{"compound": "pristine Cu(100)", "system": "surface Cu atom (bonded to H and 8 Cu, and to Si of the adsorbate; 0.1 Å above the adsorbate-free surface's top heavy atom; one of 3 alike) beside reacted SiH3(NiPr2) (split into C6H16NSi (on Cu) and H (on Cu)), surface coverage 0.99 nm⁻²", "method": "r2SCAN ΔSCF on r2SCAN+rVV10 geometries", "remark": "its lab check passed, but had no case like this; other products may be lower", "binding energy of the Cu 2p3/2 photoemission line (zero at the Fermi level, calibrated using one measured line) [eV]": 933.02, "ΔBE(Cu 2p3/2) vs. the substrate peak [eV]": 0.21, "initial-state contribution to the substrate-referenced copper 2p3/2 binding-energy shift [eV]": 0.16, "core-hole screening contribution to the Cu 2p3/2 BE shift relative to the substrate signal [eV]": 0.05}